Within PET-OMat-S (machine-learned potential), rhombohedral Ti6WO12 [R-3] is found to have an elastic stiffness constant C11 of 237.0 GPa, an elastic stiffness constant C12 of 173.8 GPa, an elastic stiffness constant C13 of 125.1 GPa, an elastic stiffness constant C33 of 246.8 GPa and an elastic stiffness constant C44 of 52.16 GPa.
rhombohedral CsNO3 (caesium nitrate) [R32] was studied in r²SCAN, where its elastic stiffness constant C11 equals 22.54 GPa, its elastic stiffness constant C12 equals 12.46 GPa, its elastic stiffness constant C13 equals 13.17 GPa, its elastic stiffness constant C33 equals 14.74 GPa and its elastic stiffness constant C44 equals 2.19 GPa.
rhombohedral CaZnGe2 [R-3m] was studied in PET-OMAD-S (machine-learned potential) (remark: doubtful: the cell is unstable against strain in DFT), where its elastic stiffness constant C11 equals 62.15 GPa, its elastic stiffness constant C12 equals 58.79 GPa, its elastic stiffness constant C13 equals 23.91 GPa, its elastic stiffness constant C33 equals 89.80 GPa and its elastic stiffness constant C44 equals -14.07 GPa.
Within PET-OMAD-S (machine-learned potential), TiNbAl2 [Fm-3m] (remark: doubtful: the cell is unstable against strain in DFT) is found to have an elastic stiffness constant C11 of 58.58 GPa, an elastic stiffness constant C12 of 163.5 GPa and an elastic stiffness constant C44 of 64.82 GPa.
Mg4TaO5 [I4/m] was studied in GGA-PBEsol (remark: doubtful: the cell is unstable against strain in DFT), where its elastic stiffness constant C11 equals 221.8 GPa, its elastic stiffness constant C12 equals 125.7 GPa, its elastic stiffness constant C13 equals 90.75 GPa, its elastic stiffness constant C33 equals 345.1 GPa and its elastic stiffness constant C44 equals 65.46 GPa.
trigonal LiTl2GaF6 [P-3m1] was studied in GGA-PBEsol, where its elastic stiffness constant C11 equals 45.70 GPa, its elastic stiffness constant C12 equals 24.34 GPa, its elastic stiffness constant C13 equals 7.14 GPa, its elastic stiffness constant C33 equals 73.91 GPa and its elastic stiffness constant C44 equals -0.88 GPa.
MgYScPd2 [I-4m2] was studied in SevenNet-0 (machine-learned potential), where its elastic stiffness constant C11 equals 76.26 GPa, its elastic stiffness constant C12 equals 77.68 GPa, its elastic stiffness constant C13 equals 71.48 GPa, its elastic stiffness constant C33 equals 134.6 GPa and its elastic stiffness constant C44 equals 16.38 GPa.
rhombohedral HgPb3Se3Te [R3m] was studied in MACE-MPA-0 (machine-learned potential), where its elastic stiffness constant C11 equals 39.92 GPa, its elastic stiffness constant C12 equals 34.59 GPa, its elastic stiffness constant C13 equals 10.03 GPa, its elastic stiffness constant C33 equals 15.21 GPa and its elastic stiffness constant C44 equals 7.87 GPa.
Pb7S5Se2 [R3m] was studied in PET-OMAD-S (machine-learned potential), where its elastic stiffness constant C11 equals 54.83 GPa, its elastic stiffness constant C12 equals 47.06 GPa, its elastic stiffness constant C13 equals 4.78 GPa, its elastic stiffness constant C33 equals 19.30 GPa and its elastic stiffness constant C44 equals 13.94 GPa.
Within GGA-PBEsol, hexagonal RbKLiP [P6_3mc] is found to have an elastic stiffness constant C11 of 34.18 GPa, an elastic stiffness constant C12 of 11.43 GPa, an elastic stiffness constant C13 of 6.04 GPa, an elastic stiffness constant C33 of 1.80 GPa and an elastic stiffness constant C44 of 6.12 GPa.
Within EAM (force field), hexagonal ZrNiAuAl [P-6m2] is found to have an elastic stiffness constant C11 of 110.1 GPa, an elastic stiffness constant C12 of 110.0 GPa, an elastic stiffness constant C13 of 87.59 GPa, an elastic stiffness constant C33 of 183.1 GPa and an elastic stiffness constant C44 of 23.54 GPa.
rhombohedral Sr3Sb2O8 [R-3m] was studied in HISS+SOC (remark: doubtful: the cell is unstable against strain in DFT), where its elastic stiffness constant C11 equals 117.1 GPa, its elastic stiffness constant C12 equals 47.54 GPa, its elastic stiffness constant C13 equals 68.17 GPa, its elastic stiffness constant C33 equals 231.6 GPa and its elastic stiffness constant C44 equals -24.43 GPa.
Within GGA-PBEsol, cubic PtCuAgSb [F-43m] (remark: doubtful: the cell is unstable against strain in DFT) is found to have an elastic stiffness constant C11 of 127.4 GPa, an elastic stiffness constant C12 of 145.1 GPa and an elastic stiffness constant C44 of 34.69 GPa.
Within PET-OMAD-S (machine-learned potential), tetragonal ordered Cd0.5Zn0.5O [P-4m2] (using the MgZnO2 cell parameters) is found to have an elastic stiffness constant C11 of 247.7 GPa, an elastic stiffness constant C12 of 230.4 GPa, an elastic stiffness constant C13 of 231.9 GPa, an elastic stiffness constant C33 of 208.8 GPa and an elastic stiffness constant C44 of -61.54 GPa.
tetragonal Ag2RbPS4 [I-42m] was studied in PET-OMat-S (machine-learned potential), where its elastic stiffness constant C11 equals 47.63 GPa, its elastic stiffness constant C12 equals 55.33 GPa, its elastic stiffness constant C13 equals 26.83 GPa, its elastic stiffness constant C33 equals 33.35 GPa and its elastic stiffness constant C44 equals 13.40 GPa.
Within PET-OMat-S (machine-learned potential), tetragonal AuZn2Al [I-4m2] is found to have an elastic stiffness constant C11 of 148.2 GPa, an elastic stiffness constant C12 of 77.76 GPa, an elastic stiffness constant C13 of 79.93 GPa, an elastic stiffness constant C33 of 126.3 GPa and an elastic stiffness constant C44 of -10.03 GPa.
Within PET-OMat-S (machine-learned potential), tetragonal ScAg5 [P4/mmm] is found to have an elastic stiffness constant C11 of 86.27 GPa, an elastic stiffness constant C12 of 89.38 GPa, an elastic stiffness constant C13 of 77.28 GPa, an elastic stiffness constant C33 of 103.3 GPa and an elastic stiffness constant C44 of 40.87 GPa.
Within GGA-PBEsol, tetragonal MoSnS4 [I-4] (remark: doubtful: the cell is unstable against strain in DFT) is found to have an elastic stiffness constant C11 of 16.21 GPa, an elastic stiffness constant C12 of 8.10 GPa, an elastic stiffness constant C13 of 11.69 GPa, an elastic stiffness constant C33 of 26.98 GPa and an elastic stiffness constant C44 of -22.11 GPa.
Within WC, cubic LiRbHgTe [F-43m] (remark: doubtful: the cell is unstable against strain in DFT) is found to have an elastic stiffness constant C11 of 34.78 GPa, an elastic stiffness constant C12 of 13.44 GPa and an elastic stiffness constant C44 of -25.21 GPa.
Within GGA-PBEsol, CaPbN2 [I-42d] (remark: doubtful: the cell is unstable against strain in DFT) is found to have an elastic stiffness constant C11 of 187.2 GPa, an elastic stiffness constant C12 of 66.79 GPa, an elastic stiffness constant C13 of 73.15 GPa, an elastic stiffness constant C33 of 51.67 GPa and an elastic stiffness constant C44 of 45.95 GPa.
MoNi4 [R-3m] was studied in EAM (force field), where its elastic stiffness constant C11 equals 211.0 GPa, its elastic stiffness constant C12 equals 100.0 GPa, its elastic stiffness constant C13 equals 72.38 GPa, its elastic stiffness constant C33 equals 262.2 GPa and its elastic stiffness constant C44 equals 26.24 GPa.
rhombohedral Bi2In2S [R-3m] was studied in SevenNet-l3i5 (machine-learned potential) (remark: doubtful: it relaxed to a cell whose proportions differ from the given one's by over 8%), where its elastic stiffness constant C11 equals 14.97 GPa, its elastic stiffness constant C12 equals 57.05 GPa, its elastic stiffness constant C13 equals 44.30 GPa, its elastic stiffness constant C33 equals 91.63 GPa and its elastic stiffness constant C44 equals -88.27 GPa.
tetragonal BaZnIn3 [I-4m2] was studied in PET-MAD-S 1.6 (machine-learned potential), where its elastic stiffness constant C11 equals 68.64 GPa, its elastic stiffness constant C12 equals 20.44 GPa, its elastic stiffness constant C13 equals 33.91 GPa, its elastic stiffness constant C33 equals 74.74 GPa and its elastic stiffness constant C44 equals -50.49 GPa.
Within SevenNet-l3i5 (machine-learned potential), cubic WPtAgAl [F-43m] is found to have an elastic stiffness constant C11 of 183.1 GPa, an elastic stiffness constant C12 of 216.7 GPa and an elastic stiffness constant C44 of -559.6 GPa.
Within EAM (force field), trigonal MgPd3Co2 [P-3m1] (remark: doubtful: the cell is unstable against strain in DFT) is found to have an elastic stiffness constant C11 of 211.9 GPa, an elastic stiffness constant C12 of 126.9 GPa, an elastic stiffness constant C13 of 100.5 GPa, an elastic stiffness constant C33 of 157.6 GPa and an elastic stiffness constant C44 of 14.62 GPa.
rhombohedral NaAgBr6 [R-3] was studied in GGA-PBEsol (remark: doubtful: the cell is unstable against strain in DFT), where its elastic stiffness constant C11 equals 9.82 GPa, its elastic stiffness constant C12 equals 31.56 GPa, its elastic stiffness constant C13 equals 14.68 GPa, its elastic stiffness constant C33 equals 22.39 GPa and its elastic stiffness constant C44 equals 3.54 GPa.
tetragonal Y2GeMoO8 [I-4] was studied in MACE-MPA-0 (machine-learned potential) (remark: doubtful: the cell is unstable against strain in DFT), where its elastic stiffness constant C11 equals 241.7 GPa, its elastic stiffness constant C12 equals 137.6 GPa, its elastic stiffness constant C13 equals 90.99 GPa, its elastic stiffness constant C33 equals 214.4 GPa and its elastic stiffness constant C44 equals 37.70 GPa.
Within SevenNet-l3i5 (machine-learned potential), cubic Ir2AlSi [Fm-3m] (remark: doubtful: the cell is unstable against strain in DFT) is found to have an elastic stiffness constant C11 of 201.7 GPa, an elastic stiffness constant C12 of 247.7 GPa and an elastic stiffness constant C44 of 15.34 GPa.
Ti4ZrMo3C4 [R3m] was studied in GGA-PBEsol (remark: doubtful: the cell is unstable against strain in DFT), where its elastic stiffness constant C11 equals 226.1 GPa, its elastic stiffness constant C12 equals 176.1 GPa, its elastic stiffness constant C13 equals 147.7 GPa, its elastic stiffness constant C33 equals 285.5 GPa and its elastic stiffness constant C44 equals 11.83 GPa.
Within SevenNet-l3i5 (machine-learned potential), TaMo2SiC4 [P3m1] (remark: doubtful: it relaxed to a cell whose proportions differ from the given one's by over 8%) is found to have an elastic stiffness constant C11 of 266.3 GPa, an elastic stiffness constant C12 of 156.2 GPa, an elastic stiffness constant C13 of 188.8 GPa, an elastic stiffness constant C33 of 304.9 GPa and an elastic stiffness constant C44 of -52.89 GPa.
tetragonal TaAgGe2 [P4/nmm] was studied in PET-OMat-S (machine-learned potential), where its elastic stiffness constant C11 equals 128.1 GPa, its elastic stiffness constant C12 equals 162.5 GPa, its elastic stiffness constant C13 equals 94.57 GPa, its elastic stiffness constant C33 equals 149.9 GPa and its elastic stiffness constant C44 equals 50.27 GPa.
trigonal ZrMo2S8 [P-3m1] was studied in rVV10 (remark: doubtful: the cell is unstable against strain in DFT), where its elastic stiffness constant C11 equals -69.24 GPa, its elastic stiffness constant C12 equals 187.3 GPa, its elastic stiffness constant C13 equals 18.13 GPa, its elastic stiffness constant C33 equals 22.39 GPa and its elastic stiffness constant C44 equals -118.3 GPa.